Calculated properties

B2 ScPd, Ag(Pd), 12.5% Ag | PBEsol (remark: doubtful) | density of states within about 0.4 eV of the Fermi level: 0.723 states/eV per atom